HgZnSeTe (P3m1), (11-20) surface, 4.3 Å film / HISS / conduction band minimum below the vacuum level 3.34 eV
monoclinic ordered Cs0.5Rb0.5BiS2(100) surface (#5), film thickness 11.8 Å / DFT (LDA) / conduction band minimum below the vacuum level 3.19 eV
tetragonal ordered Cd0.2Zn0.8S0.6Se0.4(100) surface (#119), film thickness 3.9 Å / DFT-PBEsol / conduction band minimum below the vacuum level 3.43 eV
orthorhombic germanous oxide (#44), 2D slab, 4 layers thick / r2SCAN+rVV10 / conduction band minimum below the vacuum level 3.20 eV
monoclinic MgMnBi2S4Br2(110) surface (#12), film thickness 11.1 Å / r2SCAN+rVV10 (remark: not the ground state) / conduction band minimum below the vacuum level 4.06 eV
tetragonal CeTeCl(001) surface (#129), film thickness 8.1 Å / HISS (remark: doubtful) / conduction band minimum below the vacuum level 4.67 eV
orthorhombic ordered Si0.5Ge0.5(001) surface (#58), 7.9-Å-thick slab passivated with hydrogen / DFT (LDA) / conduction band minimum below the vacuum level 3.34 eV
hexagonal Y2PdAs2(11-20) surface (#186), film thickness 6.4 Å / rMS-RPBEl / conduction band minimum below the vacuum level 3.56 eV
triclinic RbICl(100) surface (#2), film thickness 13.7 Å / r2SCAN+D3(BJ)-ATM / conduction band minimum below the vacuum level 3.32 eV
trigonal ordered Cs1.5Rb0.5NaAs(11-20) surface (#156), film thickness 5.4 Å / DFT-PBEsol / conduction band minimum below the vacuum level 1.91 eV
orthorhombic ScAlTa2O8(010) surface (#65), film thickness 10.1 Å / DFT-PBEsol / conduction band minimum below the vacuum level 4.90 eV
orthorhombic Pb2CdS3(100) surface (#71), film thickness 8.0 Å / DFT-PBEsol / conduction band minimum below the vacuum level 3.38 eV
rhombohedral NaGdSe2(11-20) surface (#166), film thickness 8.3 Å / DFT-r2SCAN / conduction band minimum below the vacuum level 2.80 eV
tetragonal EuFCl(100) surface (#129), film thickness 4.0 Å / DFT-PBEsol / conduction band minimum below the vacuum level 2.33 eV
Sn5SSe4 (C2/m), (100) surface, 12.1 Å film / MS-PBEl (remark: doubtful: the cells may differ in a second way, such as a distortion that only some of them made, so their differences needn't come from the stated change) / conduction band minimum below the vacuum level 3.91 eV
monoclinic Al3PAs2(100) surface (#5), film thickness 5.9 Å / DFT (LDA) / conduction band minimum below the vacuum level 5.26 eV